Calculated properties

gas-phase reaction SiH3(OAc) → SiH3 + OAc
functional: CCSD(T)//PBE0-D3(BJ)
remark: not checked against measurements; the program warned about an electronic state
bond dissociation enthalpy (BDE) at 298 K: 478.5 kJ/mol

the gas-phase reaction Cu(NEt2) → Cu + NEt2
functional: CCSD(T)//PBE0-D3(BJ)
remark: not checked against measurements; the program warned about an electronic state
bond dissociation enthalpy (BDE) at 298 K: 219.7 kJ/mol